DFT results

Ir(cod)(Cp)* → Ir(cyclo[CCH2CH2CHCHCH2CH2CH])(Cp)* + H* on Ir(100), cod: 1,5-cyclooctadiene by r2SCAN+rVV10//rev-vdW-DF2 (remark: this method puts whole depositions too far uphill; an adsorbate's ring lies on the surface, and has nearly left its metal) -> reaction energy E_rxn, non-interacting separate adsorbates -3.69 eV
the reaction Rh(hfac)(CO)2* → Rh(CF3C(O)CC(CF3)O)(CO)2* + H* on Rh(100), hfac: hexafluoroacetylacetonate by rev-vdW-DF2 (remark: this method puts whole depositions too far uphill) -> reaction energy E_rxn, non-interacting separate adsorbates 0.31 eV